First-principles data

Crystal & Symmetry & Case & Theory & Result \\
\hline
BeZn4Se5 & I-4 & on the lattice of BeCd4Se5 & r2SCAN & reciprocal of the direction-averaged inverse hole effective mass 0.288 m₀ \\
MnLi$_{2}$GeSe$_{4}$ & I-42m & - & HSE06 & reciprocal of the direction-averaged inverse hole effective mass 0.511 m₀; maximum atom-resolved spin moment 4.569 μB \\